Computed values

According to r2SCAN, CaSc$_4$In$_5$ intermetallic (space group P4/mmm) has a bulk modulus B of 62 GPa. According to r2SCAN+rVV10, La4Sb2AsSe (space group P2/m) has a bulk modulus B of 65 GPa. According to r2SCAN, Hf$_4$SnAsN$_2$ (space group P-6m2) has a bulk modulus B of 172 GPa. At the r2SCAN level, Y$_7$PtS$_5$ (yttrium platinum sulfide) (space group Cmcm) shows a bulk modulus B of 90 GPa. At the r2SCAN level, ScTiCu$_4$Sn$_2$ intermetallic (space group P4/mmm) shows a bulk modulus B of 117 GPa. According to r2SCAN, CaCuGe$_2$O$_6$ (space group P2$_1$/c) has a bulk modulus B of 110 GPa. At the r2SCAN level, CaCoN (space group P42/mmc) shows a bulk modulus B of 109 GPa. At the r2SCAN level, NaSc(SO4)2 (space group C2/m) shows a bulk modulus B of 36 GPa. At the r2SCAN level, YNi$_4$Sn intermetallic (space group Cmmm) shows a bulk modulus B of 147 GPa. At the r2SCAN level, V$_3$CrGa$_2$C$_2$ (vanadium chromium gallium carbide) (space group P3m1) shows a bulk modulus B of 169 GPa. At the r2SCAN level, Sc2Rh5ZnB2 (space group P4/mbm) shows a bulk modulus B of 205 GPa. At the r2SCAN level, CaMg$_3$Zn intermetallic (space group P2$_1$/m) shows a bulk modulus B of 36 GPa.